Calculated properties

According to transition-state theory on r²SCAN-D4//PBE0-D3(BJ), the gas-phase reaction In(NEt2)3 → In(NHEt)(NEt2)2 + C2H4 (remark: not checked against measurements) has a log10 of the high-pressure rate constant in s⁻¹ (200 °C) of -12.6, a log10 of the high-pressure rate constant in s⁻¹ (300 °C) of -8.0 and a log10 of the high-pressure rate constant in s⁻¹ (400 °C) of -4.8.
According to transition-state theory on CCSD(T)//PBE0-D3(BJ), the gas-phase reaction Ru(EtCp)Et(CO)2 → Ru(EtCp)H(CO)2 + C2H4 (remark: not checked against measurements) has a log10 of the high-pressure rate constant in s⁻¹ (200 °C) of -8.6, a log10 of the high-pressure rate constant in s⁻¹ (300 °C) of -4.7 and a log10 of the high-pressure rate constant in s⁻¹ (400 °C) of -1.9.
At the transition-state theory on ωB97M(2)//PBE0-D3(BJ) level, the gas-phase reaction Cd(OiPr)2 → Cd(OH)(OiPr) + propene (remark: not checked against measurements) shows a log10 of the high-pressure rate constant in s⁻¹ (200 °C) of -13.9, a log10 of the high-pressure rate constant in s⁻¹ (300 °C) of -8.9 and a log10 of the high-pressure rate constant in s⁻¹ (400 °C) of -5.5.
At the transition-state theory on PBE0-D3(BJ) level, the gas-phase reaction SnMe3(OiPr) → SnMe3(OH) + propene (remark: not checked against measurements) shows a log10 of the high-pressure rate constant in s⁻¹ (200 °C) of -13.9, a log10 of the high-pressure rate constant in s⁻¹ (300 °C) of -9.1 and a log10 of the high-pressure rate constant in s⁻¹ (400 °C) of -5.6.
At the transition-state theory on CCSD(T)//PBE0-D3(BJ) level, the gas-phase reaction Hf(NMe2)3(OiPr) → Hf(NMe2)3(OH) + propene (remark: not checked against measurements) shows a log10 of the high-pressure rate constant in s⁻¹ (200 °C) of -17.2, a log10 of the high-pressure rate constant in s⁻¹ (300 °C) of -11.8 and a log10 of the high-pressure rate constant in s⁻¹ (400 °C) of -8.0.
According to transition-state theory on PBE0-D3(BJ), the gas-phase reaction HfCp(OiPr)3 → HfCp(OH)(OiPr)2 + propene (remark: not checked against measurements) has a log10 of the high-pressure rate constant in s⁻¹ (200 °C) of -15.0, a log10 of the high-pressure rate constant in s⁻¹ (300 °C) of -10.0 and a log10 of the high-pressure rate constant in s⁻¹ (400 °C) of -6.4.
According to transition-state theory on ωB97M-V//PBE0-D3(BJ), the gas-phase reaction TiCp2(OiPr)2 → TiCp2H(OiPr) + Me2CO (remark: not checked against measurements) has a log10 of the high-pressure rate constant in s⁻¹ (200 °C) of -10.4, a log10 of the high-pressure rate constant in s⁻¹ (300 °C) of -6.3 and a log10 of the high-pressure rate constant in s⁻¹ (400 °C) of -3.5.
At the transition-state theory on ωB97M(2)//PBE0-D3(BJ) level, the gas-phase reaction BMe2(NHiPr) → BHMe2 + HN=CMe2 (remark: not checked against measurements) shows a log10 of the high-pressure rate constant in s⁻¹ (200 °C) of -11.6, a log10 of the high-pressure rate constant in s⁻¹ (300 °C) of -7.2 and a log10 of the high-pressure rate constant in s⁻¹ (400 °C) of -4.1.
According to transition-state theory on PBE0-D3(BJ), the gas-phase reaction W(NEt2)6 → W(NHEt)(NEt2)5 + C2H4 (remark: not checked against measurements) has a log10 of the high-pressure rate constant in s⁻¹ (200 °C) of -16.7, a log10 of the high-pressure rate constant in s⁻¹ (300 °C) of -11.3 and a log10 of the high-pressure rate constant in s⁻¹ (400 °C) of -7.5.
According to transition-state theory on ωB97M(2)//PBE0-D3(BJ), the gas-phase reaction Si(iPr)Cl3 → SiHCl3 + propene (remark: not checked against measurements) has a log10 of the high-pressure rate constant in s⁻¹ (200 °C) of -25.9, a log10 of the high-pressure rate constant in s⁻¹ (300 °C) of -19.1 and a log10 of the high-pressure rate constant in s⁻¹ (400 °C) of -14.3.
At the transition-state theory on PBE0-D3(BJ) level, the gas-phase reaction TeH(OMe) → Te + MeOH (remark: not checked against measurements; the products need a change of spin) shows a log10 of the high-pressure rate constant in s⁻¹ (200 °C) of -4.5, a log10 of the high-pressure rate constant in s⁻¹ (300 °C) of -1.5 and a log10 of the high-pressure rate constant in s⁻¹ (400 °C) of 0.7.
According to transition-state theory on ωB97M-V//PBE0-D3(BJ), the gas-phase reaction SiH3(nBu) → SiH4 + C4H8 (C4H8: 1-butene) (remark: not checked against measurements) has a log10 of the high-pressure rate constant in s⁻¹ (200 °C) of -21.7, a log10 of the high-pressure rate constant in s⁻¹ (300 °C) of -15.6 and a log10 of the high-pressure rate constant in s⁻¹ (400 °C) of -11.3.
According to transition-state theory on ωB97M(2)//PBE0-D3(BJ), the gas-phase reaction GaEtCl2 → GaHCl2 + C2H4 (remark: not checked against measurements) has a log10 of the high-pressure rate constant in s⁻¹ (200 °C) of -9.9, a log10 of the high-pressure rate constant in s⁻¹ (300 °C) of -5.9 and a log10 of the high-pressure rate constant in s⁻¹ (400 °C) of -3.1.
At the transition-state theory on CCSD(T)//PBE0-D3(BJ) level, the gas-phase reaction SeH(OiPr) → Se + iPrOH (remark: not checked against measurements; the products need a change of spin) shows a log10 of the high-pressure rate constant in s⁻¹ (200 °C) of -4.7, a log10 of the high-pressure rate constant in s⁻¹ (300 °C) of -1.6 and a log10 of the high-pressure rate constant in s⁻¹ (400 °C) of 0.6.
According to transition-state theory on PBE0-D3(BJ), the gas-phase reaction AlH2(SiMe3) → AlH + SiHMe3 (remark: not checked against measurements) has a log10 of the high-pressure rate constant in s⁻¹ (200 °C) of -4.6, a log10 of the high-pressure rate constant in s⁻¹ (300 °C) of -1.6 and a log10 of the high-pressure rate constant in s⁻¹ (400 °C) of 0.5.
At the transition-state theory on CCSD(T)//PBE0-D3(BJ) level, the gas-phase reaction TiCl3(NEtMe) → TiHCl3 + MeN=CHMe (remark: not checked against measurements; the saddle lies below the separated products) shows a log10 of the high-pressure rate constant in s⁻¹ (200 °C) of -10.1, a log10 of the high-pressure rate constant in s⁻¹ (300 °C) of -6.0 and a log10 of the high-pressure rate constant in s⁻¹ (400 °C) of -3.2.
According to transition-state theory on CCSD(T)//PBE0-D3(BJ), the gas-phase reaction AsH2(iBu) → AsH + isobutane (remark: not checked against measurements; the products need a change of spin) has a log10 of the high-pressure rate constant in s⁻¹ (200 °C) of -9.1, a log10 of the high-pressure rate constant in s⁻¹ (300 °C) of -5.2 and a log10 of the high-pressure rate constant in s⁻¹ (400 °C) of -2.4.
At the transition-state theory on r²SCAN-D4//PBE0-D3(BJ) level, the gas-phase reaction GeH3(iBu) → GeH4 + Me2C=CH2 (remark: not checked against measurements) shows a log10 of the high-pressure rate constant in s⁻¹ (200 °C) of -25.7, a log10 of the high-pressure rate constant in s⁻¹ (300 °C) of -18.9 and a log10 of the high-pressure rate constant in s⁻¹ (400 °C) of -14.1.
According to transition-state theory on ωB97M-V//PBE0-D3(BJ), the gas-phase reaction B(OEt)3 → BH(OEt)2 + MeCHO (remark: not checked against measurements) has a log10 of the high-pressure rate constant in s⁻¹ (200 °C) of -17.9, a log10 of the high-pressure rate constant in s⁻¹ (300 °C) of -12.3 and a log10 of the high-pressure rate constant in s⁻¹ (400 °C) of -8.4.
At the transition-state theory on r²SCAN-D4//PBE0-D3(BJ) level, the gas-phase reaction V(OiPr)4 → V(OH)(OiPr)3 + propene (remark: not checked against measurements) shows a log10 of the high-pressure rate constant in s⁻¹ (200 °C) of -10.7, a log10 of the high-pressure rate constant in s⁻¹ (300 °C) of -6.4 and a log10 of the high-pressure rate constant in s⁻¹ (400 °C) of -3.3.
At the transition-state theory on CCSD(T)//PBE0-D3(BJ) level, the gas-phase reaction SeH(OtBu) → SeH(OH) + Me2C=CH2 (remark: not checked against measurements) shows a log10 of the high-pressure rate constant in s⁻¹ (200 °C) of -11.5, a log10 of the high-pressure rate constant in s⁻¹ (300 °C) of -7.0 and a log10 of the high-pressure rate constant in s⁻¹ (400 °C) of -3.9.
At the transition-state theory on ωB97M-V//PBE0-D3(BJ) level, the gas-phase reaction SeH(NEt2) → Se + HNEt2 (remark: not checked against measurements; the products need a change of spin) shows a log10 of the high-pressure rate constant in s⁻¹ (200 °C) of -2.3, a log10 of the high-pressure rate constant in s⁻¹ (300 °C) of 0.4 and a log10 of the high-pressure rate constant in s⁻¹ (400 °C) of 2.4.
According to transition-state theory on PBE0-D3(BJ), the gas-phase reaction Sn(NEt2)2 → Sn(NHEt)(NEt2) + C2H4 (remark: not checked against measurements) has a log10 of the high-pressure rate constant in s⁻¹ (200 °C) of -14.2, a log10 of the high-pressure rate constant in s⁻¹ (300 °C) of -9.3 and a log10 of the high-pressure rate constant in s⁻¹ (400 °C) of -5.9.
At the transition-state theory on ωB97M(2)//PBE0-D3(BJ) level, the gas-phase reaction BiH2(OSiMe3) → BiH + SiMe3(OH) (remark: not checked against measurements; the products need a change of spin) shows a log10 of the high-pressure rate constant in s⁻¹ (200 °C) of -4.4, a log10 of the high-pressure rate constant in s⁻¹ (300 °C) of -1.3 and a log10 of the high-pressure rate constant in s⁻¹ (400 °C) of 0.9.
According to transition-state theory on ωB97M(2)//PBE0-D3(BJ), the gas-phase reaction Ge(OiPr)2 → GeH(OiPr) + Me2CO (remark: not checked against measurements; the saddle lies below the separated products) has a log10 of the high-pressure rate constant in s⁻¹ (200 °C) of -2.2, a log10 of the high-pressure rate constant in s⁻¹ (300 °C) of 0.6 and a log10 of the high-pressure rate constant in s⁻¹ (400 °C) of 2.5.
According to transition-state theory on PBE0-D3(BJ), the gas-phase reaction Hf(nPr)(NMe2)3 → HfH(NMe2)3 + propene (remark: not checked against measurements) has a log10 of the high-pressure rate constant in s⁻¹ (200 °C) of -2.4, a log10 of the high-pressure rate constant in s⁻¹ (300 °C) of 0.3 and a log10 of the high-pressure rate constant in s⁻¹ (400 °C) of 2.2.
According to transition-state theory on r²SCAN-D4//PBE0-D3(BJ), the gas-phase reaction V(OiPr)4 → VH(OiPr)3 + Me2CO (remark: not checked against measurements; the saddle lies below the separated products) has a log10 of the high-pressure rate constant in s⁻¹ (200 °C) of -6.7, a log10 of the high-pressure rate constant in s⁻¹ (300 °C) of -3.1 and a log10 of the high-pressure rate constant in s⁻¹ (400 °C) of -0.5.
At the transition-state theory on ωB97M(2)//PBE0-D3(BJ) level, the gas-phase reaction Mo(NMe2)4 → MoH(NMe2)3 + MeN=CH2 (remark: not checked against measurements; the saddle lies below the separated products; a ground state's spin is unsure; the products need a change of spin) shows a log10 of the high-pressure rate constant in s⁻¹ (200 °C) of -0.6, a log10 of the high-pressure rate constant in s⁻¹ (300 °C) of 2.9 and a log10 of the high-pressure rate constant in s⁻¹ (400 °C) of 4.5.
At the transition-state theory on CCSD(T)//PBE0-D3(BJ) level, the gas-phase reaction InMe2(NHEt) → InMe2(NH2) + C2H4 (remark: not checked against measurements) shows a log10 of the high-pressure rate constant in s⁻¹ (200 °C) of -16.3, a log10 of the high-pressure rate constant in s⁻¹ (300 °C) of -11.2 and a log10 of the high-pressure rate constant in s⁻¹ (400 °C) of -7.5.
According to transition-state theory on r²SCAN-D4//PBE0-D3(BJ), the gas-phase reaction InCl2(NHiPr) → InCl2(NH2) + propene (remark: not checked against measurements) has a log10 of the high-pressure rate constant in s⁻¹ (200 °C) of -12.6, a log10 of the high-pressure rate constant in s⁻¹ (300 °C) of -8.0 and a log10 of the high-pressure rate constant in s⁻¹ (400 °C) of -4.8.
According to transition-state theory on PBE0-D3(BJ), the gas-phase reaction TeH(vinyl) → Te + C2H4 (remark: not checked against measurements; the products need a change of spin) has a log10 of the high-pressure rate constant in s⁻¹ (200 °C) of -1.1, a log10 of the high-pressure rate constant in s⁻¹ (300 °C) of 1.3 and a log10 of the high-pressure rate constant in s⁻¹ (400 °C) of 3.0.
At the transition-state theory on PBE0-D3(BJ) level, the gas-phase reaction PH2(OiPr) → PH + iPrOH (remark: not checked against measurements; the products need a change of spin) shows a log10 of the high-pressure rate constant in s⁻¹ (200 °C) of -15.0, a log10 of the high-pressure rate constant in s⁻¹ (300 °C) of -10.0 and a log10 of the high-pressure rate constant in s⁻¹ (400 °C) of -6.5.